trigonal CdHg5Te6 (P3m1, trigonal), uniaxial strain ε = +0.8% along [0001]
functional: PBEsol
lowest Γ-point phonon frequency excluding acoustic modes (imaginary reported as negative): 15.05 cm^-1

rhombohedral Sc2ZnGeO6 (R3, rhombohedral)
functional: PBEsol
remark: without LO-TO splitting
highest-frequency Γ mode without LO–TO splitting: 650 cm^-1

monoclinic VW2CN2 (C2, monoclinic)
functional: HSE06
calculated band gap: 0.00 eV

monoclinic Ga2Al2NP3 (C2, monoclinic)
functional: HSE06
electron band mass: 0.24 m_0